DFT results

Formula, Symmetry, Theory, Result
Bi2GeO5, Cmc21, "a calculation of effective masses (r2SCAN on HSE06's structure, without spin-orbit coupling)", electron DOS mass 1.06 m_0; hole DOS mass 2.78 m_0; direction-averaged hole mass 2.33 m_0; smallest vertical gap to the next band up among states near the conduction band edge 1.00 eV; minimum directional electron effective mass 0.42 m_0; electron effective mass in the heaviest direction 6.03 m_0
W18O53(O2), P-1, "r2SCAN, at 300 K", electron DOS mass 1.46 m_0; hole DOS mass 6.55 m_0
KLaS2 (potassium lanthanum sulfide), R-3m, "r2SCAN+rVV10, without spin-orbit coupling, at 300 K", electron DOS mass 1.63 m_0; hole DOS mass 3.11 m_0
InAsO4 (indium orthoarsenate), Pnma, r2SCAN+rVV10, electron DOS mass 0.33 m_0; hole DOS mass 7.67 m_0; smallest vertical gap to the next band up among states near the conduction band edge 2.24 eV; minimum directional electron effective mass 0.31 m_0; electron effective mass in the heaviest direction 0.36 m_0; splitting between the spin-up and spin-down conduction band minima 0.00 eV
Ag3InF6, R3, r2SCAN+rVV10, electron DOS mass 0.45 m_0; hole DOS mass 13.55 m_0; smallest vertical gap to the next band up among states near the conduction band edge 4.62 eV; minimum directional electron effective mass 0.42 m_0; electron effective mass in the heaviest direction 0.53 m_0; splitting between the spin-up and spin-down conduction band minima 0.00 eV
Ba4Mn4MoO28P7, P1, "r2SCAN+U, without spin-orbit coupling, at 300 K", electron DOS mass 15.23 m_0; hole DOS mass 15.67 m_0
GeHfO6Sr2, I4/m, r2SCAN, electron DOS mass 0.78 m_0; hole DOS mass 5.64 m_0; smallest vertical gap to the next band up among states near the conduction band edge 0.66 eV; minimum directional electron effective mass 0.49 m_0; electron effective mass in the heaviest direction 0.51 m_0; splitting between the spin-up and spin-down conduction band minima 0.00 eV
GaCl3 (gallium chloride), P21/c, r2SCAN, electron DOS mass 0.66 m_0; hole DOS mass 13.21 m_0; smallest vertical gap to the next band up among states near the conduction band edge 0.44 eV; minimum directional electron effective mass 0.67 m_0; electron effective mass in the heaviest direction 0.72 m_0; splitting between the spin-up and spin-down conduction band minima 0.00 eV